DFT results

| formula | space group | case | method | remark | conduction-band effective mass [mₑ] |
|---|---|---|---|---|---|
| YScAlInN4 | P2/m, no. 10 | - | TASK | - | 0.51 |
| Rb2PdBr3I | Amm2 | - | LAK | - | 0.73 |
| H4NI | P4/nmm, no. 129 | - | HISS | - | 0.31 |
| Cd3Zn2Te5 | Cm | - | HISS | - | 0.12 |
| PbO | P63mc, no. 186 | - | HISS | - | 0.52 |
| MgCd2CuO4 | Cmmm, no. 65 | - | GGA-PBEsol | doubtful: the gap is so narrow that the bands may be inverted | 2.56 |
| Bi2SSe2 | R3m, no. 160 | two-dimensional (2D) nanosheet, 2L | rVV10 | - | 0.12 |
| Ag2WSe4 | I-42m, no. 121 | two-dimensional (2D) nanosheet, 2L | r2SCAN+rVV10 | - | 0.68 |
| HfPt3S8 | C2/m | sheet, 1 layer | rVV10 | - | 0.33 |
| YAgSnTe3 | P21/m, no. 11 | - | r²SCAN | doubtful | 0.33 |
| SrCO3 | Ama2, no. 40 | - | LDA | - | 0.84 |
| SrScCuSSe2 | Cmcm, no. 63 | - | r²SCAN | - | 0.63 |
| Sc2Se3 | P-3m1, no. 164 | - | rev-vdW-DF2 | - | 0.57 |
| YS2 | C2/m | - | GGA-PBEsol | - | 0.40 |
| Cd4S3Te | Cm, no. 8 | - | r²SCAN | - | 0.13 |
| Cu2CdGeS3Se | Cm | - | r2SCAN+rVV10 | - | 0.11 |